Compound; Symmetry; System; Functional; S Bader charge q (ground state) [e]; Shift in the QTAIM atomic charge of S from its value in the defect-free crystal [e]
zinc-blende ZnS; F-43m; P_S defect, charge +3, atom: S with 1 P at 2.17 Å and 3 Zn at 2.31 to 2.53 Å, 2.2 Å from the defect; r²SCAN; -0.79; 0.15